DFT results

Calculations on chalcopyrite GaLiSe₂ with DFT-LDA yield a hole effective mass (harmonic mean over directions) of 0.414 m_e, an arithmetic mean of the Voigt and Reuss shear moduli of 17.66 GPa, a modulus of elasticity (Hill average) of 46.59 GPa, a C11 of 58.25 GPa and a C12 of 29.69 GPa.